- MgScCu<sub>2</sub>(10-10) (No. 194), 11.4 Å film: PBEsol γ<sub>surf</sub> 1.74 J/m^2
- HfNbAg (P4/nmm): PET-OMat-S (machine-learned potential) bulk modulus B<sub>0</sub> 124 GPa
- Nb2TiSe6 (C2/m), sheet, 1 layer: HSE06+D3(BJ) electronic DOS in a window of about ±0.2 eV centered on the Fermi energy 0.476 states/eV per atom
- BaRh<sub>2</sub>In<sub>5</sub>, film, in (010) orientation,, about 8 Å thick (on the ordered crystal's own axes), with Ga for the outermost In: r2SCAN electronic DOS in a window of about ±0.2 eV centered on the Fermi energy 0.464 states/eV per atom
- PtSSe (No. 166), atomically thin sheet, 4 layers: HSE06+D3 IP 6.01 eV
- cubic double perovskite Cs<sub>2</sub>KInCl<sub>6</sub>(110), 15.4 Å film: optB86b-vdW IP 6.65 eV
- NaCl-type InTe, Ta<sub>In</sub>, 1 in 16: AM05 (remark: doubtful: it includes the strain energy of another functional's geometry) substitution energy 1.16 eV
- Hf<sub>2</sub>PdCu<sub>2</sub>(100) (No. 127), 13.6 Å film: vdW-DF3-opt2 work function φ 4.04 eV
- U<sub>2</sub>Ni<sub>2</sub>In (No. 127), Al<sub>In</sub>, 1 in 6: PBEsol (remark: doubtful: the average over energy may be far from the value at the Fermi level itself, and can even change the other way) spin polarization ratio near the Fermi energy 54.34 %
- hcp Co (P63/mmc), Ga substituting for Co, 1 in 36: PET-OMat-S (machine-learned potential) substitution energy -0.40 eV
- SnS(001) (No. 129), 11.5 Å film: PBEsol (remark: doubtful: the reference from which the result counts may be unsound) γ<sub>surf</sub> 0.13 J/m^2
- YbPdZn, (001) film, about 8 Å thick: LDA+SOC (remark: 4f levels left out) calculated VBM–CBM gap 0.00 eV
- Y<sub>6</sub>AsSe<sub>5</sub> (No. 12), neutral O<sub>i</sub>, 36-atom cell, from the pure elements: r2SCAN ΔE<sub>f</sub> -4.43 eV
- Ti<sub>2</sub>NbSb, film, in (110) orientation,, about 10 Å thick (on the ordered crystal's own axes), with P for the outermost Sb: r2SCAN electronic DOS in a window of about ±0.2 eV centered on the Fermi energy 0.959 states/eV per atom
- Ca<sub>5</sub>Au<sub>4</sub>In (No. 123), Pd<sub>Au</sub> (site 2 of 2), 1 in 16: r2SCAN electronic DOS in a window of about ±0.4 eV centered on the Fermi energy 0.523 states/eV per atom
- CaCu<sub>2</sub>As<sub>2</sub> (No. 67), Ag<sub>Cu</sub> (5-fold site), 1 in 12: PBEsol electronic DOS in a window of about ±0.4 eV centered on the Fermi energy 0.268 states/eV per atom